At the PBEsol on HSE06 geometries level, Cl on O's site next to Sc on Zr's site in monoclinic ZrO2 (space group P21/c) (charge -1, spin 1/2, on the O site with 3 Zr at a mean 2.09 Å, about C1 symmetry, nucleus: Zr with 7 O at 2.07 to 2.28 Å, 3.14 Å from the atom with the most spin) (remark: not checked against measurements) shows a quadrupole coupling eQVzz/h of ⁹¹Zr of -9.45 MHz.